ScInZr$_2$C$_4$ (space group Cmmm) by HSE06 hybrid DFT → mean atomic volume 13.1 A^3/atom
YCo$_2$B$_2$ (space group I4/mmm) by r²SCAN+rVV10 → enthalpy of formation -0.55 eV/atom
RbYSSe (space group R3m) by DFT (PBEsol) (remark: without LO-TO splitting) → highest optical phonon frequency at Γ 252 cm^-1
BaAl$_2$S$_2$Se$_2$ (space group Cccm) by PET-OMAD-S (machine-learned potential) → G$_H$ 17.83 GPa, Hill-averaged Young's modulus 44.99 GPa, Hill-averaged Poisson ratio 0.262, v$_L$ (polycrystal) 3.876 km s⁻¹, polycrystalline shear wave velocity 2.203 km s⁻¹, Debye temperature derived from elastic moduli 244.0 K